{"compound": "VRb₂Cl₅", "space_group": "Fmm2", "method": "r2SCAN+U+rVV10", "shortest V–Cl distance [angstrom]": 2.21, "shortest Rb–Cl distance [angstrom]": 3.32}
{"compound": "PtPd₃Ba₂Sb₄", "space_group": "P-4m2", "method": "DFT-r2SCAN", "shortest Pd–Sb distance [angstrom]": 2.72, "shortest Pt–Sb distance [angstrom]": 2.72, "shortest Ba–Pd distance [angstrom]": 3.55}
{"compound": "Mg₅Pr₄Ge₆", "space_group": "Cmc2₁", "method": "DFT-r2SCAN", "closest Ge–Ge contact distance [angstrom]": 2.56, "shortest Mg–Ge distance [angstrom]": 2.62, "shortest Pr–Ge distance [angstrom]": 3.05}
{"compound": "SnNa₅P₃", "space_group": "P2₁/c", "method": "DFT-r2SCAN", "shortest Sn–P distance [angstrom]": 2.51, "shortest Na–P distance [angstrom]": 2.86}
{"compound": "Ca2ThH8", "space_group": "Immm", "method": "DFT-r2SCAN", "closest H–H contact distance [angstrom]": 2.21, "shortest Ca–H distance [angstrom]": 2.28, "shortest Th–H distance [angstrom]": 2.30}
{"compound": "Ca3RhP2", "space_group": "Pnma", "method": "DFT-r2SCAN", "shortest Rh–P distance [angstrom]": 2.41, "shortest Ca–Rh distance [angstrom]": 2.86}
{"compound": "TlMnNpSe3", "space_group": "P21/m", "method": "r2SCAN+rVV10", "shortest Mn–Se distance [angstrom]": 2.49, "shortest Np–Se distance [angstrom]": 2.90, "shortest Tl–Se distance [angstrom]": 3.25}
{"compound": "NiLuB₄", "space_group": "Pbam", "method": "DFT-r2SCAN", "closest B–B contact distance [angstrom]": 1.71, "shortest Ni–B distance [angstrom]": 2.19, "shortest Lu–B distance [angstrom]": 2.53}
{"compound": "CaB₈O₁₅H₄", "space_group": "P2₁", "method": "DFT-r2SCAN", "shortest H–O distance [angstrom]": 0.98, "shortest B–O distance [angstrom]": 1.36, "shortest Ca–O distance [angstrom]": 2.48}
{"compound": "K2ReF8", "space_group": "Pnma", "method": "DFT-r2SCAN", "shortest Re–F distance [angstrom]": 1.91, "shortest K–F distance [angstrom]": 2.66}
{"compound": "Rh₂NiBa₂", "space_group": "Immm", "method": "DFT-r2SCAN", "shortest Ni–Rh distance [angstrom]": 2.57, "shortest Ba–Rh distance [angstrom]": 3.22}
{"compound": "RuFe₄Zr₅", "space_group": "P4/mmm", "method": "DFT-r2SCAN", "shortest Zr–Fe distance [angstrom]": 2.76, "shortest Zr–Ru distance [angstrom]": 2.81}